First-principles data

ωB97M-V//r2SCAN+rVV10 gives the reaction Al(OCH3)* + CH3OH(g) → Al(OCH3)2* + H* (on O) at a top Al atom (originally bonded to 3 O) on bare amorphous Al2O3 surface (surface area of 1.11 nm² per cell) (remark: not checked against measurements; one patch of a glass that a learned potential made) a reaction energy of the ligand's uptake of -2.62 eV.

ωB97M-V//r2SCAN+rVV10 predicts that the reaction Zr(acac)2* + F* + Hacac(g) → Zr(acac)3* + HF(g) at a top Zr atom (originally bonded to already come out onto the surface, 6.4 Å from its site, and has 6 F) on ZrO2(-111) (monoclinic, fluorinated surface, 18.0 F/nm²) (reconstructed surface, 1.33 nm² cell) (remark: not checked against measurements; crowded by its periodic images; includes a rearrangement of the surface; the surface has many rebuilt forms, and lower ones may exist; the surface is metastable, as it has a lower form) has a reaction energy of the ligand's uptake of -0.13 eV.

RPBE//r2SCAN+rVV10 gives the reaction ZrCl* + F* + SiCl4(g) → ZrCl2* + SiFCl3(g) at a top Zr atom (originally bonded to 6 F) on (100) crystal plane of beta-phase ZrF4, as a surface (surface area of 1.54 nm² per cell) (remark: not checked against measurements) a reaction energy of the ligand's uptake of 0.15 eV.

RPBE//r2SCAN+rVV10 predicts that the reaction Sn(hfac)2* + F* + Hhfac(g) → Sn(hfac)3* + HF(g) at a top Sn atom (originally bonded to 5 O and 1 F) on fluorinated rutile SnO2(110), with 9.3 F per nm² (1.29 nm² cell) (remark: not checked against measurements; a state may be metastable; crowded by its periodic images; sensitive to the slab's thickness) has a reaction energy of the ligand's uptake of 1.36 eV.

rev-vdW-DF2//r2SCAN+rVV10 gives the reaction Hf* + F* + Si(CH3)3(OCH3)(g) → Hf(OCH3)* + SiF(CH3)3(g) at a top Hf atom (originally bonded to 5 F and 1 O) on non-crystalline HfO2 with 6.7 F atoms per square nanometre (surface area of 1.19 nm² per cell) (remark: not checked against measurements; one patch of a glass that a learned potential made; the surface is metastable, as it has a lower form) a reaction energy of the ligand's uptake of -0.49 eV.

r2SCAN+rVV10 predicts that the reaction La(CH3)2* + F* + Al(CH3)3(g) → La(CH3)3* + AlF(CH3)2(g) at a top La atom (originally bonded to 9 F) on LaF3(0001) (surface area of 1.33 nm² per cell) (remark: not checked against measurements) has a reaction energy of the ligand's uptake of 1.34 eV.

HSE06-D3(BJ)//r2SCAN+rVV10 gives the reaction Sn(CH3)2* + F* + CH4(g) → Sn(CH3)3* + HF(g) at a top Sn atom (originally bonded to 6 F) on SnF4(001) (surface area of 1.65 nm² per cell) (remark: not checked against measurements; a state may be metastable) a reaction energy of the ligand's uptake of 1.59 eV.

rev-vdW-DF2//r2SCAN+rVV10 predicts that the reaction Al* + F* + Ga(NMe2)3(g) → Al(NMe2)* + GaF(NMe2)2(g) at a top Al atom (originally bonded to 5 F) on α-AlF3(01-12) at its fivefold-coordinated site (surface area of 1.92 nm² per cell) (remark: not checked against measurements; a state may be metastable) has a reaction energy of the ligand's uptake of 0.47 eV.

HSE06-D3(BJ)//r2SCAN+rVV10 predicts that the reaction Hf* + F* + Al(CH3)3(g) → Hf(CH3)* + AlF(CH3)2(g) at the added Hf atom (originally bonded to 6 F) on HfF4(100) slab with one more HfF4 unit (surface area of 1.52 nm² per cell) (remark: not checked against measurements) has a reaction energy of the ligand's uptake of 0.18 eV.

ωB97M-V//r2SCAN+rVV10 gives the reaction Ca(hfac)* + F* + Hhfac(g) → Ca(hfac)2* + HF(g) at a top Ca atom (originally bonded to 7 F) on CaF2(111) (surface area of 1.52 nm² per cell) (remark: not checked against measurements) a reaction energy of the ligand's uptake of -0.18 eV.

ωB97M-V//r2SCAN+rVV10 gives the reaction Al* + CO(g) → Al(CO)* at a top Al atom (originally bonded to 4 F and 2 O) on glassy AlOF (reconstructed surface, 1.39 nm² cell) (remark: not checked against measurements; a state may be metastable; one site of one small amorphous model) a reaction energy of the ligand's uptake of 0.03 eV.

RPBE//r2SCAN+rVV10 gives the reaction Ti(acac)3* + F* + Hacac(g) → Ti(acac)4* + HF(g) at a top Ti atom (originally bonded to 4 O and 2 F) on fluorinated anatase TiO2(101) with an F coverage of 10.3 nm⁻² (surface area of 1.16 nm² per cell) (remark: not checked against measurements; a state may be metastable; crowded by its periodic images) a reaction energy of the ligand's uptake of 0.99 eV.

RPBE//r2SCAN+rVV10 gives the reaction Sc(acac)2* + F* + Hacac(g) → Sc(acac)3* + HF(g) at a top Sc atom (originally bonded to 5 F) on five-coordinate site of ScF3(100) (surface area of 1.62 nm² per cell) (remark: not checked against measurements; a state may be metastable; crowded by its periodic images; includes a rearrangement of the surface) a reaction energy of the ligand's uptake of 3.01 eV.

ωB97M-V//r2SCAN+rVV10 predicts that the reaction Zn* + F* + H2(g) → ZnH* + HF(g) at a top Zn atom (originally bonded to 5 F) on ZnF2(110) (surface area of 1.65 nm² per cell) (remark: not checked against measurements; a state may be metastable) has a reaction energy of the ligand's uptake of 1.33 eV.

r2SCAN+rVV10 predicts that the reaction Ga* + F* + Al(CH3)3(g) → Ga(CH3)* + AlF(CH3)2(g) at a top Ga atom (originally bonded to 3 N and 3 F) on GaN(0001), with three F for every four top Ga atoms (surface area of 1.40 nm² per cell) (remark: not checked against measurements; the polar slab has an unscreened field) has a reaction energy of the ligand's uptake of -1.15 eV.

rev-vdW-DF2//r2SCAN+rVV10 gives the reaction Zr(C2H5)2* + F* + Zn(C2H5)2(g) → Zr(C2H5)3* + ZnF(C2H5)(g) at the added Zr atom (originally bonded to 6 F) on β-ZrF4(100) bearing one additional ZrF4 unit (surface area of 1.54 nm² per cell) (remark: not checked against measurements) a reaction energy of the ligand's uptake of 1.70 eV.

ωB97M-V//r2SCAN+rVV10 gives the reaction Si* + F* + HCl(g) → SiCl* + HF(g) at a top Si atom (originally bonded to 3 O and 1 F) on amorphous SiO2 with 4.1 F per nm² (1.45 nm² cell) (remark: not checked against measurements; one patch of a glass that a learned potential made) a reaction energy of the ligand's uptake of 0.54 eV.

r2SCAN+rVV10 gives the reaction Zn* + PMe3(g) → Zn(PMe3)* at a top Zn atom (originally bonded to 4 Cl) on (100)-oriented δ-ZnCl2 surface (surface area of 1.82 nm² per cell) (remark: not checked against measurements) a reaction energy of the ligand's uptake of -1.11 eV.

rev-vdW-DF2//r2SCAN+rVV10 predicts that the reaction LaCl3* + PEt3(g) → LaCl3(PEt3)* at a top La atom (originally bonded to 6 O) on bare h-La2O3(0001) slab (surface area of 1.20 nm² per cell) (remark: not checked against measurements; a state may be metastable) has a reaction energy of the ligand's uptake of -0.50 eV.

RPBE//r2SCAN+rVV10 gives the reaction Li* + F* + SiH4(g) → LiH* + SiH3F(g) at a top Li atom (originally bonded to 5 F) on LiF(100) (surface area of 1.18 nm² per cell) (remark: not checked against measurements) a reaction energy of the ligand's uptake of 1.40 eV.

ωB97M-V//r2SCAN+rVV10 predicts that the reaction Mg(CH3)* + F* + Al(CH3)3(g) → Mg(CH3)2* + AlF(CH3)2(g) at a top Mg atom (originally bonded to 5 F) on MgF2(110) (surface area of 1.58 nm² per cell) (remark: not checked against measurements; a state may be metastable) has a reaction energy of the ligand's uptake of 1.42 eV.

ωB97M-V//r2SCAN+rVV10 predicts that the reaction Sr(Me2amd)* + F* + H(Me2amd)(g) → Sr(Me2amd)2* + HF(g) (Me2amd = N,N'-dimethylacetamidinate) at a top Sr atom (originally bonded to 7 F) on SrF2(111) (surface area of 1.29 nm² per cell) (remark: not checked against measurements) has a reaction energy of the ligand's uptake of 1.24 eV.

ωB97M-V//r2SCAN+rVV10 predicts that the reaction In* + F* + Si(CH3)3(OCH3)(g) → In(OCH3)* + SiF(CH3)3(g) at a top In atom (originally bonded to 6 F) on InF3(01-12) (surface area of 1.17 nm² per cell) (remark: not checked against measurements) has a reaction energy of the ligand's uptake of -0.41 eV.

RPBE//r2SCAN+rVV10 gives the reaction In(acac)* + F* + Sn(acac)2(g) → In(acac)2* + SnF(acac)(g) at a top In atom (originally bonded to 3 O and 3 F) on fluorinated bixbyite In2O3(111), with 3.4 F per nm² (1.78 nm² cell) (remark: not checked against measurements; a state may be metastable) a reaction energy of the ligand's uptake of 1.01 eV.